Calculations on Au(110) on InGaO₃(112̄0), fit 2 with r²SCAN+rVV10 (remark: this method failed a lab check: work of separation) yield a work of separation of 1.17 J/m².